Computed values

Sc₂AsS (I4₁/amd) was studied in r2SCAN meta-GGA, where its current spin polarisation (positive for majority spin) equals 0.00 %, its smallest principal plasma frequency equals 4.51 eV, its intraband plasma frequency maximised over crystal directions equals 4.89 eV, its resistivity × mean free path (ρλ) equals 14.7 10⁻¹⁶ Ω m², its ρ0λ along the optimal transport axis equals 14.2 10⁻¹⁶ Ω m² and its (ρλ)_max (worst axis) equals 16.0 10⁻¹⁶ Ω m².
Ti8N7 (Fm-3m) was studied in r2SCAN with the coupling to phonons, where its electronic specific heat coefficient γ calculated with r2SCAN equals 47.58 mJ/(mol K²).
Within HSEsol, LuMgAuS3 (R3m) (remark: without LO-TO splitting) is found to have a maximum zone-center phonon frequency (no LO-TO splitting) of 412 cm^-1.
CrO2 (I4/m) was studied in r2SCAN+rVV10, where its current spin polarisation (positive for majority spin) equals 100 %, its RMS Fermi velocity vF,rms equals 1.46 10⁵ m/s, its smallest principal plasma frequency equals 1.08 eV, its resistivity × mean free path (ρλ) equals 48.6 10⁻¹⁶ Ω m², its ρ0λ along the optimal transport axis equals 32.3 10⁻¹⁶ Ω m² and its (ρλ)_max (worst axis) equals 64.9 10⁻¹⁶ Ω m².